Calculated properties

## SnPt2S6 (No. 164), (0001) in-plane biaxial strain of -2%
PBE+D3(BJ) results
calculated smallest direct gap: 1.155 eV

## VMoS4, sheet
LDA (VWN) results
calculated band gap: 0.00 eV